compound & symmetry & method & mean Bader charge on aluminum atoms [e] \\
\hline
Ba$_3$Al$_2$SnSi & Imm2, #44 & r2SCAN meta-GGA & 0.30 \\